{"formula": "Si(001)-2x1:H containing one Ga atom in the subsurface position right below the reaction site", "case": "reaction H* + H* → H2(g) (recombinative desorption) at the two atoms of one dimer (Si-H and Si-H), surface supercell of 2.36 nm²", "xc": "transition-state theory on RPBE//r²SCAN+rVV10", "remark": "r2SCAN+rVV10 missed its lab check on barriers", "common logarithm of the reaction rate constant over the barrier (s⁻¹) at T = 400 °C": -1.8, "common logarithm of the reaction rate constant over the barrier (s⁻¹) at T = 600 °C": 1.6, "common logarithm of the reaction rate constant over the barrier (s⁻¹) at T = 800 °C": 3.8, "common logarithm of the reaction rate constant over the barrier (s⁻¹) at T = 1000 °C": 5.3}